Calculated properties

r2SCAN gives CrN [Immm] a calculated direct band gap of 0.65 eV. r2SCAN gives trigonal Sr3MgTa2O9 (strontium magnesium tantalate) [P-3m1, no. 164] a calculated direct band gap of 4.11 eV and a calculated band-gap energy (incl. SOC) of 3.79 eV. r2SCAN+U+rVV10 gives monoclinic BiMnCl6 [C2, no. 5] a calculated direct band gap of 0.66 eV and a calculated band-gap energy (incl. SOC) of 0.55 eV. r2SCAN+rVV10 predicts that orthorhombic BaYAgSe3 [Cmcm, no. 63] has a calculated direct band gap of 1.92 eV.